Calculated properties

crystal, space group, theory, result, expt.
Sr2Bi2S5, "Pnma, orthorhombic", r2SCAN+rVV10, mass density 5.35 g/cc; energy above the convex hull of competing phases 21 meV atom⁻¹; cohesive energy (E_coh) 4.04 eV atom⁻¹, -
Ti2NbAl5, "I4/mmm, tetragonal", r2SCAN, mass density 4.23 g/cc; energy above the convex hull of competing phases 29 meV atom⁻¹; cohesive energy (E_coh) 4.65 eV atom⁻¹; Fermi-level density of states 0.61 per eV per atom, -
δ-NiIn, -, r2SCAN, mass density 9.51 g/cc; energy above the convex hull of competing phases 105 meV atom⁻¹; Fermi-level density of states 0.43 per eV per atom, -
Hf6Zn7, R-3m, r2SCAN, mass density 11.32 g/cc; energy above the convex hull of competing phases -2 meV atom⁻¹; cohesive energy (E_coh) 4.02 eV atom⁻¹; Fermi-level density of states 0.49 per eV per atom, -
Ag3MoSe4, P-43m, r2SCAN+rVV10, mass density 5.27 g/cc; energy above the convex hull of competing phases 201 meV atom⁻¹; cohesive energy (E_coh) 3.45 eV atom⁻¹; Fermi-level density of states 0.42 per eV per atom, -
KNa3Al4Si4O16, "P21, monoclinic", r2SCAN+rVV10, mass density 2.73 g/cc; energy above the convex hull of competing phases -7 meV atom⁻¹; cohesive energy (E_coh) 6.03 eV atom⁻¹, "KNa3Al4Si4O16 (nepheline, P63): density 2.61 g/cm³"
C4H2O2SCl2, C2/c, r2SCAN+rVV10, mass density 1.91 g/cc; energy above the convex hull of competing phases 408 meV atom⁻¹; cohesive energy (E_coh) 4.45 eV atom⁻¹, -
Ba4Ir3O10, "Cmce, orthorhombic", r2SCAN, mass density 8.41 g/cc; energy above the convex hull of competing phases -7 meV atom⁻¹; cohesive energy (E_coh) 5.38 eV atom⁻¹; Fermi-level density of states 0.07 per eV per atom, -
MgCuP, "F-43m, cubic", r2SCAN, mass density 4.26 g/cc; energy above the convex hull of competing phases 112 meV atom⁻¹; cohesive energy (E_coh) 3.40 eV atom⁻¹, -
Pt8In, "I4/mmm, tetragonal", r2SCAN, mass density 19.73 g/cc; energy above the convex hull of competing phases -1 meV atom⁻¹; cohesive energy (E_coh) 5.48 eV atom⁻¹; Fermi-level density of states 1.05 per eV per atom, -
GdNi4Si, "Cmmm, orthorhombic", r2SCAN, mass density 8.66 g/cc; energy above the convex hull of competing phases -52 meV atom⁻¹; cohesive energy (E_coh) 5.11 eV atom⁻¹; Fermi-level density of states 0.60 per eV per atom, -
Gd3Te4, "I4/mmm, tetragonal", r2SCAN+rVV10, mass density 6.97 g/cc; energy above the convex hull of competing phases 23 meV atom⁻¹; cohesive energy (E_coh) 4.87 eV atom⁻¹; Fermi-level density of states 0.30 per eV per atom, -
Sc4Pd7Ge6, "Im-3m, cubic", r2SCAN, mass density 8.00 g/cc; energy above the convex hull of competing phases 21 meV atom⁻¹; cohesive energy (E_coh) 4.81 eV atom⁻¹; Fermi-level density of states 0.54 per eV per atom, -
Zr9Mo4Ni, "P63/mmc, hexagonal", r2SCAN, mass density 7.42 g/cc; energy above the convex hull of competing phases -6 meV atom⁻¹; cohesive energy (E_coh) 5.73 eV atom⁻¹; Fermi-level density of states 0.91 per eV per atom, -
Ca2Pt6Si3, "P-62m, hexagonal", r2SCAN, mass density 11.48 g/cc; energy above the convex hull of competing phases 71 meV atom⁻¹; cohesive energy (E_coh) 5.69 eV atom⁻¹; Fermi-level density of states 0.33 per eV per atom, -
zinc-blende aluminum monophosphide, -, r2SCAN+rVV10, mass density 2.35 g/cc; energy above the convex hull of competing phases -561 meV atom⁻¹; cohesive energy (E_coh) 4.37 eV atom⁻¹, "density 2.4 g/cm³ (cubic, 300 K), cohesive energy 4.26 eV per atom (bulk 3D crystal)"